| compound | system | theory | remark | initial-state Zn 1s binding-energy shift (relative to its element's mean in the defect-free film) [eV] | initial-state Zn 1s binding-energy shift (relative to the same atom without the defect) [eV] |
|---|---|---|---|---|---|
| low-density non-crystalline InGaZnO₄ (mass density 5.53 g/cm³) | Zn atom (bonded to 4 O; 2.59 Å from the defect) at interstitial H (charge +1; as a hydroxyl; nearest metals In at 2.5 Å, Zn at 2.6 Å, Zn at 2.8 Å, Ga at 2.9 Å and Zn at 3.2 Å) | DFT-r2SCAN | not checked against measurements; a learned potential made the glass; without the cell's charged background, about 0.2 eV higher per unit of positive charge; with the core hole its sign may differ | -0.06 | 0.18 |
| amorphous In-Zn oxide (In:Zn = 1:3) | Zn atom (bonded to 4 O; 3.83 Å from the defect) at an O vacancy holding one H (charge -1; as H on metal; the missing O was bonded to 1 In and 3 Zn; nearest metals Zn at 1.5 Å, Zn at 1.8 Å, In at 2.0 Å, Zn at 2.5 Å and Zn at 3.1 Å) | DFT-r2SCAN | not checked against measurements; a learned potential made the glass; it may ionize in a larger cell; metals trap two of the electrons, and in HSE06 such forms are almost never as stable as charge +1; without the cell's charged background, about 0.2 eV higher per unit of positive charge; with the core hole its sign may differ | 0.30 | -0.05 |